DFT results

Compound & Symmetry & Functional & Remark & Magnetic moment per atom [μB per atom] \\
\hline
ErAgTe2 & P-421m & HSE06 & 4f moments left out & 0.00 \\
CaHf$_{3}$N$_{4}$ & P6$_{3}$/mmc & r2SCAN & - & 0.00 \\
CaGdMg$_{2}$ & Fm$\bar{3}$m & r2SCAN+rVV10 & - & 0.00 \\
Pt$_{3}$Ge$_{2}$ & Cmcm & PBEsol & - & 0.00 \\
MnFeB & Ima2 & r2SCAN & - & 1.61 \\
Nb$_{11}$Ga$_{4}$ & P2/m & r2SCAN & - & 0.00 \\
BaCu$_{3}$Sb$_{2}$ & C2/m & r2SCAN & - & 0.00 \\
CsYS$_{4}$ & P4/nbm & r2SCAN+rVV10 & - & 0.00 \\